r²SCAN gives a metal with a share of the trapped electrons at interstitial H (charge -1; with two electrons trapped on metals) in non-crystalline InGaZnO4 (remark: such values missed their lab check; a learned potential made the glass; some sites may ionize in a larger cell; some sites aren't minima in HSE06; most sites include a lasting rearrangement of the glass; most sites are probably less stable than at charge +1) a zinc-67 quadrupolar coupling magnitude C_Q averaged across 23 sites where the atom is zinc of 22.7 MHz, a min abs(C_Q) of ⁶⁷Zn over 23 sites where the atom is Zn of 12.1 MHz, a maximum magnitude of the ⁶⁷Zn quadrupolar coupling constant C_Q over 23 sites where that atom is Zn of 47.0 MHz, a standard deviation (1σ) of the magnitude of the ⁶⁷Zn quadrupolar coupling constant C_Q over 23 Zn sites of 8.7 MHz, a size of the quadrupole coupling C_Q of ⁶⁷Zn (mean over the 19 sites where it's bonded to 3 O) of 22.8 MHz and a size of the quadrupole coupling C_Q of ⁶⁷Zn (mean over the 3 sites where it's bonded to 4 O) of 15.9 MHz.